Calculated properties

Within transition-state theory on r2SCAN+rVV10, the reaction SiH2Br2(g) → SiH2Br* + Br* (dissociative adsorption) at two bonded surface atoms (bare Si and bare Si) on (110)-oriented Si with an otherwise H-saturated surface (1.25 nm² supercell) (remark: this method missed its lab check on barriers) is found to have a base-10 logarithm of the forward reaction rate (s⁻¹ per vacant site) for the gaseous reactant at 1 Torr and 400 °C of 3.6, a base-10 logarithm of the forward reaction rate (s⁻¹ per vacant site) for the gaseous reactant at 1 Torr and 600 °C of 3.0, a base-10 logarithm of the forward reaction rate (s⁻¹ per vacant site) for the gaseous reactant at 1 Torr and 800 °C of 2.6 and a base-10 logarithm of the forward reaction rate (s⁻¹ per vacant site) for the gaseous reactant at 1 Torr and 1000 °C of 2.4.

Within transition-state theory on rev-vdW-DF2//r2SCAN+rVV10, the etch step (*O)3SiF + CF3(g) → (*O)2SiF• + *OCF3 (CF3• breaking the Si-O back bond, from the O side) on SiO2(101) (α-cristobalite) with 4.9 F nm⁻² (1.63 nm² surface cell) (remark: r2SCAN+rVV10 missed its lab check on barriers; semilocal DFT tends to lower or remove radicals' barriers) is found to have a log10 of the rate per vacant site in s⁻¹ for barrier crossing from the gas phase, 1 Torr and 25 °C of -47.6, a log10 of the rate per vacant site in s⁻¹ for barrier crossing from the gas phase, 1 Torr and 250 °C of -26.7, a log10 of the rate per vacant site in s⁻¹ for barrier crossing from the gas phase, 1 Torr and 600 °C of -15.3 and a log10(k/s⁻¹) from the adsorbed state at 25 °C of -39.3.